r2SCAN+U run on Na3CrF6 (space group R-3) finished: magnetization M = 0.30 Bohr magnetons per atom
r2SCAN+rVV10 run on Tl4(SeO3)(SeO4) (space group Cm) finished: elastic shear modulus = 9.3 GPa, Young modulus = 25.2 GPa
r2SCAN run on ordered Hf0.75Zr0.25C (space group Pm-3m, no. 221) finished: magnetization M = 0.00 Bohr magnetons per atom
r2SCAN run on La2Os3B5 (space group C2, no. 5) finished: mean atomic volume = 14.6 Å^3/atom
HSE06 run on δ-yttrium disilicate (space group Pnma, no. 62) finished: calculated direct band gap = 7.02 eV
HSE06 run on KPd2Br5 (space group C2/c, no. 15) finished: calculated VBM–CBM gap = 1.64 eV
PBE run on Sc2B3C5 (space group Pmc21, no. 26) finished: magnetization M = 0.00 Bohr magnetons per atom
r2SCAN+rVV10 run on ordered CsI0.8Br0.2 (space group Amm2, no. 38) finished: formation energy per atom = -1.83 eV atom⁻¹
r2SCAN+D4, harmonic run on Li2IrH7 (space group P-42m) finished: lowest optical phonon frequency ω_opt(Γ) in r2SCAN (< 0 if imaginary) = -160 cm^-1, highest Γ-point phonon frequency without LO-TO splitting (r2SCAN) = 2260 cm^-1, r2SCAN minimum phonon frequency ω_min over cell-doubling modes (< 0 if imaginary) = -156 cm^-1, softest unstable phonon frequency calculated with the r2SCAN functional (negative, or 0 if there is none) = -160 cm^-1, phonon cutoff frequency from r2SCAN = 2260 cm^-1
PBE run on La2AgAu (space group Fm-3m, no. 225) finished: magnetization M = 0.00 Bohr magnetons per atom
PBE run on Y2Fe3Co (space group P63/mmc, no. 194) finished: formation energy per atom = -0.10 eV atom⁻¹
r2SCAN+U run on CoFe3Al2O8 (space group Imm2) finished: calculated density = 4.74 g/cm3, energy above the lowest-energy combination of other phases = 25 meV atom⁻¹
PBE run on lithium trifluoroberyllate (space group C2221, no. 20) finished: calculated density = 2.06 g/cm3, energy above the lowest-energy combination of other phases = 27 meV atom⁻¹, cohesive energy per atom = 4.90 eV atom⁻¹
diffusion Monte Carlo on cohesion (with LDA's fixed nodes) run on rhombohedral potassium iodate finished: E_coh (DMC) = 3.00 eV atom⁻¹
r2SCAN+U run on LiNiFeV2O8 (space group P1) finished: formation energy per atom = -2.09 eV atom⁻¹
r2SCAN+rVV10 run on KMn2NS (space group I4mm, no. 107) finished: maximum local magnetic moment = 3.45 μ_B, volume magnetization μ_0M = 0.00 T